Calculated properties

We ran HSE06 on tetragonal AgTmTe2 (remark: 4f levels left out) and found that its theoretical min. direct gap is 1.43 eV.

We ran r2SCANh on CsKCoO3 (P21/m) and found that its theoretical min. direct gap is 2.56 eV and its D_calc is 3.87 g/cm3.

We ran r²SCAN on AgCsH2 (Fd-3m) and found that its theoretical min. direct gap is 2.68 eV.

We ran HSE06 on IrTeCl (P-3m1) and found that its theoretical min. direct gap is 2.42 eV.

When Al2ZnTe4 (Pc) is calculated with HSE06, the theoretical min. direct gap is 2.50 eV.

We ran HSE06 on PbBa2TeO6 (R-3) and found that its theoretical min. direct gap is 4.15 eV, its D_calc is 7.24 g/cm3 and its decomposition energy (negative if stable) is -13 meV atom⁻¹.

We ran r2SCANh on half-Heusler NaMgP (F-43m) and found that its theoretical min. direct gap is 2.65 eV, its D_calc is 2.06 g/cm3 and its decomposition energy (negative if stable) is 94 meV atom⁻¹.

We ran r2SCAN+U+rVV10 on Cr3Rb4Cl10 (P-1) and found that its theoretical min. direct gap is 2.25 eV.

When PbGeF6 (R-3m) is calculated with r²SCAN, the theoretical min. direct gap is 5.77 eV.

When Cs3Bi (Fm-3m) is calculated with r2SCAN+rVV10, the theoretical min. direct gap is 1.35 eV.

When Mn7Co3O16 (Pm) is calculated with r2SCAN+U, the theoretical min. direct gap is 1.46 eV.

We ran HSE06 on Co2B2O5 (P-1) and found that its theoretical min. direct gap is 4.56 eV.